First-principles data

Task: estimate the PET-MAD-S 1.6 (machine-learned potential) result for an isolated sheet of tantalum diselenide (TaSe2) (remark: without LO-TO splitting).
Answer: highest-frequency Γ mode without LO–TO splitting 262 1/cm

Task: estimate the PET-OMat-S (machine-learned potential) result for ordered In0.25Ga0.75S in P3m1 (remark: doubtful: it includes the strain energy of another functional's geometry).
Answer: ΔH_f -0.58 eV per atom

Task: estimate the vdW-DF-cx result for Au2CuSn intermetallic in Pmm2.
Answer: average volume per atom 17.6 Å³ per atom

Q: What does rev-vdW-DF2 give for Pb2Sb2O5 in P-3m1?
A: The average volume per atom is 16.6 Å³ per atom.